Compound	Symmetry	System	Theory	Mean nearest neighbour distances (Sc–Ni) [Å]	Mean nearest neighbour distances (V–Ni) [Å]
Sc₀.₇₅V₀.₂₅Ni₂Sn	#225	random solid solution	DFT (r2SCAN)	2.74	2.50